Simulation summary

CCSD(T) embedded in RPA+ run on AlN, Ru migration by the interstitial mechanism, wurtzite, charge +2 (remark: this method missed its lab check) finished: energy barrier for diffusion within the (0 0 1) plane = 3.55 eV
r2SCAN with HSE06 band edges run on Ta3NaO8 (Ibam), sodium-site gadolinium (Gd_Na), growth conditions giving the lowest defect formation energy (remark: further charges may be stable) finished: E_form (EF at midgap) = -3.17 eV
r2SCAN+rVV10 run on Pb0.633Zn0.367Te (Fm-3m), configurationally random alloy (remark: The cell didn't keep the structure that is given, since its atoms moved up to 1.5 Å from their sites, so its values are those of a distorted form) finished: mixing enthalpy = 16.0 meV per atom, Ω (regular solution model) = 0.138 eV per shared site, crystallographic density Dx = 7.21 g cm⁻³, V/V_Vegard − 1 = 9.5 %
r2SCAN+rVV10 with HSE06 band edges run on 2H-WS2 (P6_3/mmc), sulfur-site germanium (Ge_S), growth conditions giving the lowest defect formation energy finished: E_form (EF at midgap) = 1.97 eV
r2SCAN run on KTaP2O6(P2O7) (P212121), neutral K vacancy, K-rich finished: energy of formation with atoms fixed at their unrelaxed positions = 7.50 eV, ΔM_tot = 1 μ_B
r2SCAN+rVV10 with HSE06 band edges run on ZnMg2Te3 (Cc), zinc-site lithium (Li_Zn) (remark: further charges may be stable) finished: (−/0) thermodynamic transition level above the valence band edge = 0.46 eV, (−/0) thermodynamic transition level below the conduction band edge = 2.47 eV
HSE06 run on InGdBa3S6 (R-3c), (05-54) face, S-terminated, with S and S beneath, from the bulk band edges finished: electron affinity (EA) = 2.28 eV
r2SCAN run on AgCu7 (Pmmm), (011) face, Cu-terminated, with Cu and Cu beneath and, on the other side, Cu-terminated, with Cu and Ag beneath finished: average surface formation energy = 1.64 J/m2, mean tensile surface stress τ (in-plane average) = 1.5 N/m
r2SCAN run on SiC (P63mc), Zr migration by the interstitial mechanism, 4H, charge 0, unpaired electrons: 2 (remark: If the spin changes on the way, to 0 unpaired electrons, the barrier in r2SCAN could be as low as 1.45 eV; If the spin changes on the way, to 0 unpaired electrons, the barrier in HSE06 could be as low as 1.50 eV) finished: migration energy barrier Em parallel to the (0 0 1) plane = 1.93 eV
r2SCAN+rVV10 with HSE06 band edges run on SnSiSe3 (P2_1/c), selenium-site fluorine (F_Se), 4e (0.51, 0.72, 0.81) finished: (−/+) thermodynamic transition level above the valence band edge = 1.05 eV, (−/+) thermodynamic transition level below the conduction band edge = 1.16 eV
r2SCAN run on NbAs (I41md), dilute Sn solute (remark: it replaces As) finished: dissolution enthalpy under solute-saturated conditions = 1.17 eV, ΔV on adding the solute = 7.8 Å³ per solute atom
r2SCAN run on spinel In2ZnO4, (110) face, terminated by a half-occupied layer of InO2, with ZnInO2 beneath finished: surface energy per unit area = 1.48 J/m2
HSE06 run on BaGeF6 (R-3m), barium-site yttrium (Y_Ba) finished: (−/+) thermodynamic transition level above the valence band edge = 5.98 eV, (−/+) thermodynamic transition level below the conduction band edge = 2.59 eV
r2SCAN run on Y2CSe (R-3m), (10-11) surface, ending in half a plane of Se over Y finished: surface energy per unit area = 1.26 J/m2
r2SCAN run on Sc4GeSe3 (I4/mmm), (001) face, Sc2GeSe-terminated, with Sc beneath and, on the other side, Sc-terminated, with 2 Se beneath finished: average surface formation energy = 0.65 J/m2, mean tensile surface stress τ (in-plane average) = 1.7 N/m
r2SCAN with HSE06 band edges run on ternary skutterudite Rh2Ge3Se3 (R-3), As on Se's site, site 18f at 0.02 0.19 0.33, in the growth that favours it most finished: defect formation energy of the 0 charge state for EF at the valence band edge = 0.20 eV, defect formation energy of the -1 charge state for EF at the valence band edge = 0.20 eV
r2SCAN run on pyrochlore Sn2Gd2O7 finished: nearest-neighbour Sn–O distance = 2.06 Å, nearest-neighbour Gd–O distance = 2.27 Å
r2SCAN run on Co4Mn3Ge (I4/mmm), (101) face, terminated by a half-occupied layer of Ge, with Co beneath finished: surface energy per unit area = 2.46 J/m2
r2SCAN with HSE06 band edges run on Ti2HfCaO7 (P-1), calcium-site lithium (Li_Ca), Wyckoff site 2i, x = 0.0, y = 0.25, z = 0.01 finished: (+/2+) thermodynamic transition level above the valence band edge = 1.06 eV, (+/2+) thermodynamic transition level below the conduction band edge = 3.57 eV, (−/+) thermodynamic transition level above the valence band edge = 1.12 eV, (−/+) thermodynamic transition level below the conduction band edge = 3.51 eV
HSE06 run on ScGaB2O6 (R-3), (10-14) face, O-terminated, with O and ScGaB2O2 beneath, from the bulk band edges finished: IP = 8.75 eV
r2SCAN run on K3CO3F (R-3c), (10-14) face, K-terminated, with O beneath, from the bulk band edges finished: electron affinity (EA) = -1.21 eV
r2SCAN run on Al5PtIr4 (P4/mmm), (100) face, terminated by 3 Al (out of 5 Al), with Ir4Pt beneath finished: work function φ = 3.86 eV
r2SCAN run on orthorhombic TlNO3, (010) face, terminated by a half-occupied layer of Tl, with O, N2O4, O, 2 Tl and O beneath finished: surface energy per unit area = 0.17 J/m2
HSE06 run on α-Al2O3 (R-3c), Ca on Al's site next to a vacancy of Al (remark: Ca_Al–v_Al can rearrange into a lower defect; v_Al can rearrange into a lower defect) finished: association energy for Ca_Al′ + V_Al′ ⇌ (Ca_Al–V_Al)′′ (positive if bound) = 0.85 eV, association energy for Ca_Al′ + V_Al′′ ⇌ (Ca_Al–V_Al)′′′ (positive if bound) = 0.07 eV
r2SCAN+rVV10 run on C2H12F6N2O6P2U2 (P-1), (-111) face, H-terminated, with HF beneath finished: shift of the outer H atoms toward the vacuum, relative to the slab midplane = 0.01 Å
r2SCAN+U+rVV10 run on MnCl2·H2O (Pnma), neutral oxygen vacancy (V_O), O-rich regime finished: ΔM_tot = 0.0 μ_B
HSE06 run on low quartz (SiO2), silicon-site boron neighboring silicon-site germanium (B_Si–Ge_Si) finished: net magnetic moment of the defect with charge 0 = 1 μ_B
r2SCAN with HSE06 band edges run on double perovskite TaScSr2O6 (P2_1/c), tantalum-site titanium (Ti_Ta) (remark: further charges may be stable) finished: 300 K emission peak width (FWHM) for capture of a CBM electron by the 0 charge state = 0.65 eV
r2SCAN+rVV10 run on Y2Br5 (P2_1/m) finished: nearest-neighbour Y–Br distance = 2.83 Å
r2SCAN run on Mo15S19 (P6_3/m), (10-10) face, terminated by S (out of MoS), with 2 S, 2 Mo (out of 3 Mo), Mo (out of 3 Mo), 2 S, Mo (out of MoS) and 2 S beneath finished: surface energy per unit area = 0.39 J/m2
HSE06 run on zinc-blende CdSe (F-43m), (100) surface, ending in half a plane of Cd over Se, from the bulk band edges finished: electron affinity (EA) = 4.41 eV [experimental value: CdSe (hexagonal, P63mc): electron affinity 4.95 eV]
r2SCAN run on SnIn3Pd4Ba2 (P-4m2), (101) face, Ba-terminated, with Ba and PdSn beneath finished: work function φ = 1.93 eV